Crystal & Symmetry & Case & Functional & Remark & Substitution energy [eV] \\
\hline
triclinic In6Au5Sb4 & P1 & Pb substituting for In (site 5 of 6), sublattice concentration 1/12 & HSE & doubtful: it includes the strain energy of another functional's geometry & 0.3 \\
orthorhombic Ga3N2P & Imm2 & Si substituting for P, sublattice concentration 1/5 & r2SCAN+D3(BJ)+SOC & doubtful: it includes the strain energy of another functional's geometry & 2.4 \\
rhombohedral Y3La5S8 & R-3m & Sr substituting for La (site 1 of 3), sublattice concentration 1/10 & r²SCAN & - & 0.2 \\
trigonal Sr3Ga3Ge2TaO14 & P321 & In substituting for Ge, sublattice concentration 1/4 & TM & doubtful: it includes the strain energy of another functional's geometry & 4.2 \\
tetragonal Ni2PdSi3 & P4mm & Al substituting for Si (site 1 of 6), sublattice concentration 1/24 & MS-B86bl & doubtful: it includes the strain energy of another functional's geometry & -0.8 \\
C54 titanium disilicide & Fddd & Mg substituting for Ti, sublattice concentration 1/12 & r²SCAN & - & 3.1 \\
UNi4Zn & F-43m & Al substituting for Ni, 1 in 16 & GGA-PBEsol & - & 0.1 \\
monoclinic Ga4As3Bi & C2 & Zn substituting for Ga (next to 2 As and 2 Bi), sublattice concentration 1/24 & GGA-PBEsol & - & 0.2 \\